Calculated properties

Within ωB97M-V//ωB97X-D3(BJ), gaseous CrCp(CO)2(NO) (name: dicarbonyl(cyclopentadienyl)(nitrosyl)chromium) (remark: spin-contaminated) is found to have a Cr 3d share of the orbital emptied by vertical ionization of 70 %, a C 2p share of the orbital emptied by vertical ionization of 14 %, a O 2p share of the orbital emptied by vertical ionization of 13 % and a root-mean-square radius of the orbital emptied by vertical ionization of 1.5 Å.